DFT results

Compound	Symmetry	Theory	m_e* [m_0]
Ag3P16I3	Pmn21	r2SCAN meta-GGA	0.29
indium gallium selenide (InGa2Se3)	C2/c	r2SCAN+rVV10	0.14
barium cadmium oxide (BaCdO2)	Pnma	r2SCAN meta-GGA	0.34
Ba3SeS2	P-3m1	r2SCAN meta-GGA	0.44
tin tungsten oxide (SnWO4)	Cc	r2SCAN meta-GGA	1.90
PbZn(BO3)2	R-3	r2SCAN meta-GGA	0.63
ordered Sn0.5Ge0.5I2	Pm	r2SCAN meta-GGA	0.29
thallium iron selenide (TlFeSe2)	Fdd2	r2SCAN+rVV10	2.31
cubic perovskite PbTiO3	-	r2SCAN meta-GGA	0.75
ordered Mg0.5Cd0.5O	Pna21	r2SCAN meta-GGA	0.30
silver aluminum oxide (AgAlO2)	P63/mmc	r2SCAN meta-GGA	0.54
half-Heusler HfPtSn	-	r2SCAN+rVV10	0.75